[rev-vdW-DF2//r2SCAN+rVV10] clean Mo(110) surface, reaction Mo(PhEt)2 → C16H19Mo* + H* (by C-H scission; Mo(PhEt)2 = bis(ethylbenzene)molybdenum) at a full inhibitor layer of ethanol (bound by EtOH → C2H5O* + ½ H2; 5.9 per nm²), less one molecule per cell,, 1.54 nm² supercell (remark: not checked against measurements; an unconfirmed saddle; the inhibitors move aside, over an unknown barrier; the reference layer relaxed to a lower form): ETS relative to the separated reactants = 0.51 eV, ETS − EIS, with the adsorbed state as initial state (IS) = 1.15 eV, shift of the transition-state energy by the inhibitor, inhibited less uninhibited surface, each at its best site = 3.60 eV
[HSE06-D3//r2SCAN+rVV10] isobutene adsorbed on hydroxylated α-Al2O3(0001), with 15.3 bridging OH per nm², 0.73 intact molecules per nm² (remark: not checked against measurements): adsorbate binding energy Eb (more negative = stronger binding) = -0.55 eV
[HSE06] 4H-SiC, point defect Zr_{Si}, 4H structure, k site of the Si sublattice, charge-neutral defect (remark: from a small supercell, whose images affect the defect strongly): nearest-neighbor Zr–C distance (3 C atoms) = 2.09 angstrom, stretching force constant between zirconium and each of its 3 nearest carbon atoms = 14.7 eV/Å², Zr–C distance (4th nearest C atom) = 2.13 angstrom, spring constant along the line from zirconium to the 4th closest carbon atom = 12.5 eV/Å²
[transition-state theory on r2SCAN+rVV10] bare Ru(0001), reaction [C2F3O2]* + Ru(EtCp)2 → EtCp* + [C2F3O2]Ru(EtCp)* (Ru(EtCp)2 = bis(ethylcyclopentadienyl)ruthenium) at a full inhibitor layer of CF3COOH (bound by CF3COOH → C2O2F3* + ½ H2; 6.3 per nm²), less one molecule per cell,, 1.57 nm² cell, gas at 10 Pa (remark: not checked against measurements; from a constrained structure, not a true saddle; with estimated vibrations): base-10 logarithm of the Arrhenius A factor for reaction from the adsorbed precursor state in s⁻¹ at 250 °C = 12.8, common logarithm of the forward reaction rate coefficient (per second, from the adsorbed state) at 250 °C = -34.3
[dielectric-dependent range-separated hybrid r2SCAN] Zr on S's site in free-standing monolayer 1T-ZrS2 (remark: such values missed their lab check): ε(+/2+) − Ev = 1.48 eV, Ec − ε(+/2+) = 1.38 eV, (+2/+1) transition level referenced to vacuum = -6.02 eV
[PBEsol ΔSCF on r2SCAN+rVV10 geometries] clean rutile-TiO2(110) slab, surface O atom (bonded to 2 Ti, and to Hf of the adsorbate; level with the adsorbate-free surface's top heavy atom; one of 2 alike) beside the adsorbed product of the step Hf(NMe2)4 → Hf(NMe2)3* + NMe2*, surface coverage 0.87 nm⁻² (remark: its lab check passed, but had no case like this; the product may have lower forms): BE(O 1s) relative to E_vac of the surface prior to adsorption (single-line experimental calibration) = 535.82 eV, oxygen 1s core-electron binding energy shift (ΔCEBE) from the same level in the substrate = -0.30 eV
[r2SCAN molecular dynamics] α-cristobalite SiO2(101) with 4.9 single silanols per nm², then modified (added HCl: 0.6 per nm²), recoil ejection of Cl from the surface, single recoil event of 6.793 eV, Cl knocked outward at 0° to the surface normal, starting 1.59 Å below the highest atom, 1 Cl-Si bond to the substrate, 1.63 nm² supercell at 0 K: net upward shift of the chlorine atom 101.79 fs into the trajectory = 3.51 angstrom
[PBEsol on r2SCAN geometries] additional yttrium atom in the amorphous Ta36Si14N50 matrix, largest interstitial voids as initial sites, relaxed, arithmetic mean over sites (remark: not checked against measurements; a learned potential made the glass; the glass settled further at some sites): solution energy referenced to bulk Y = -2.47 eV
[PBEsol] Ta at the coincidence interface of Mo(110) with Ti-terminated TiN(111), one solute atom per 0.98 nm², matched at 14:13 surface cells, rotated by 0.8°, TiN strained by 0.2% and -2.7% (remark: the same calculation in r2SCAN missed its lab check; an idealized interface, with no sites tried inside the TiN): change in Griffith work of interfacial separation per solute atom (Rice-Wang, negative if embrittling), solute on the TiN fracture surface = 2.75 eV
[HSE06 on r2SCAN geometries] amorphous In-Ga-Zn oxide (In:Ga:Zn = 3:1:1), Ga atom (neighbours O at 1.83, 1.88, 2.03 and 2.14 Å; nearest metal In at 3.02 Å; 1.83 Å from the defect) at an O vacancy (charge +1; the missing O was bonded to 2 In and 1 Ga; nearest metals Ga at 1.8 Å, In at 2.0 Å, In at 2.9 Å, In at 3.3 Å and Zn at 3.3 Å) (remark: a learned potential made the glass; this form is never the stable one in HSE06): spin-up minus spin-down s-electron count in the atomic PAW sphere = 0.054 electrons, p-electron spin moment of the atom within its PAW sphere = 0.054 electrons, d-projected spin population within the atomic PAW sphere = 0.007 electrons
[transition-state theory on r2SCAN+rVV10] SrTiO3 with an amorphous structure, reaction Ti-O + H2O → Ti-OH + H-O of one molecule with one Ti-O bond, at a representative 1.83 Å Ti–O bond, attacked Ti coordinated by 5 O, leaving O by 2 Ti and 2 Sr at 90°, 94° and 129° to the bond (remark: not checked against measurements; a learned potential made the glass; other bonds change too; may be several orders of magnitude too high; the search is unsure in glasses with a metal; includes the molecule's move from another atom, where it may react more easily; the attacked bond doesn't fully break; no tunnelling or back reaction): common logarithm of the rate constant in s⁻¹ at T = 25 °C, given a molecule neighboring the bond = -2.6
[HSE06 on r2SCAN geometries] a-InGaO (In:Ga = 1:5), Ga atom (bonded to 5 O; to 6 O without the defect; 2.23 Å from the defect) at an O vacancy (charge +2; the missing O was bonded to 4 Ga; nearest metals Ga at 2.2 Å, Ga at 2.2 Å, Ga at 2.5 Å, Ga at 2.7 Å and Ga at 3.5 Å) (remark: such values missed their lab check; a learned potential made the glass): ⁷¹Ga C_Q = 17.9 MHz
[LAK on r2SCAN geometries] glassy Ga2O3, Ga atom (bonded to 4 O and 1 H; to 4 O without the defect; 1.85 Å from the defect) at interstitial H (charge -1; as H on metal; nearest metals Ga at 1.6 Å, Ga at 1.9 Å, Ga at 2.8 Å, Ga at 2.9 Å and Ga at 2.9 Å) (remark: such values missed their lab check; a learned potential made the glass; usually not the lowest form at this charge; the sign means little, as η is near 1): ⁷¹Ga C_Q = 10.0 MHz
[optB88-vdW//rev-vdW-DF2] AlH3Br + ScBr2 → AlH2Br + ScHBr2 reaction with all species adsorbed on Al/Sc-terminated Al3Sc(111) (remark: this method puts whole depositions too far uphill): surface reaction energy ΔE, each adsorbate in its own cell = -0.33 eV
[PBEsol ΔSCF on HSE06 geometries] SiO2-capped Si0.75Ge0.25(001) pseudomorphically strained to silicon, Si atom (bonded to 3 Si at 2.36 to 2.62 Å and 1 Ge at 2.41 Å; 2.2 Å from the defect's centre; 3.3 Å into the Si0.75Ge0.25 from the interface) at a Si vacancy (charge -2; 4.8 Å into the Si0.75Ge0.25 from the interface) in a stack (remark: atoms' shifts narrowly missed their lab check; one small model of the interface; the alloy is an ordered stand-in; the frozen core made Si's shifts 12% too large in test molecules): change in the same atom's Si 2p binding energy on introducing the defect = -0.88 eV, Si 2p binding-energy shift excluding final-state screening, vs. the same atom with no defect = -0.69 eV, core-hole screening contribution to the Si 2p shift with respect to the same atom in the absence of the defect = -0.19 eV
[r²SCAN] Mn at the Σ11 (113)[1-10] symmetric tilt grain boundary in fcc Cu, solute coverage 1.18 atoms/nm² (remark: this method missed its lab check): lowest segregation energy E_seg,min with respect to the most stable solute site in bulk Cu (negative if bound) = -0.13 eV
[r2SCAN+rVV10//rev-vdW-DF2] splitting of WO(C2H5)Cl3* into co-products WOCl3* and C2H5* on the (110) face of tungsten (remark: the same calculation in rev-vdW-DF2 missed its lab check; a lower path, on which other bonds change too, may exist; only an estimate, as no saddle converged): ETS − EIS, with the adsorbed reactant as initial state = 1.18 eV
[r2SCAN-D4//PBE0-D3(BJ)] gas-phase reaction Y(hfac)3 → Y(hfac)2 + hfac, hfac: hexafluoroacetylacetonato (remark: not checked against measurements): bond dissociation enthalpy, ΔH_298 = 448.6 kJ/mol
[PBEsol] polar orthorhombic ZrO2 whose cation sites are 12.5% La and 6.25% Ce, with 3.12% of the O sites vacant to compensate, no applied stress, random alloy modelled by one Zr26La4Ce2O62 SQS, single-domain, axis convention: 1 the longest axis, 3 parallel to P on the fluorite-referenced branch (remark: not checked against measurements; the polar phase is strongly distorted): elastic stiffness constant C44 = 65 GPa, elastic stiffness constant C55 = 56 GPa, elastic stiffness constant C66 = 76 GPa
[r2SCAN + SOC + Boltzmann transport with a constant mean free path] TlSr2CaCu2O7 (P4/mmm), r2SCAN structure (remark: the same calculation in r2SCAN missed its lab check; a component's sign depends on the scattering that is assumed; so anisotropic that a polycrystal's value can lie far from the mean): initial slope dρ_H/dB of the ordinary Hall resistivity for B ∥ a at 295 K (negative if electron-like) = -11.8 ×10⁻¹⁰ m³/C, ordinary weak-field Hall coefficient at 295 K with the field along the c axis (negative for electron-like carriers) = -0.802 ×10⁻¹⁰ m³/C, direction-averaged ordinary low-field Hall coefficient RH at 295 K (negative for electrons) = -8.11 ×10⁻¹⁰ m³/C
[r²SCAN] amorphous mixed oxide of indium, gallium and zinc in the atomic proportions 1:3:6, Zn atom (bonded to 4 O at 1.98 to 2.09 Å), melt-quench model no. 2, without defects (remark: such values missed their lab check; a learned potential made the glass): ⁶⁷Zn quadrupole coupling C_Q (eQV_zz/h) = 27.9 MHz, ηQ = 0.48
[rev-vdW-DF2] clean Si(111)-2×2 with adatoms, band of the symmetric Ge-H stretch of GeH3 bonded to Si (one mode per cell) at the reacting site after the step GeH4(g) → GeH3* + H* (at an adatom and the nearest rest atom (bare Si and bare Si)), 1.5 nm² cell (remark: the product may have lower forms): mean internuclear distance r of the bonds taking part in the stretch = 1.542 angstrom
[r2SCAN + T-matrix and Boltzmann transport] monoclinic HfO2, point defect As_{O}, threefold-coordinated O site, -1 charge state, off-center As, free-carrier scattering neglected, defect concentration 1×10²⁰ cm⁻³, directionally averaged (remark: this method missed its lab check on dopants that give free carriers; the defect's scattering is probably a little low; the host's anharmonic force constants fit less well than usual): reduction in lattice thermal conductivity at 300 K = 28 %, additional thermal resistivity at 300 K = 30 m K/kW
[harmonic transition-state theory on RPBE//rev-vdW-DF2] PH2* → PH* + H* on the Mo/N-terminated β-Mo2N(001) surface (remark: the program warned about an electronic state; the saddle is mainly another motion than the bond's breaking): log10 of the reverse rate constant in s⁻¹ at 300 °C, per site at unit coverages = 2.6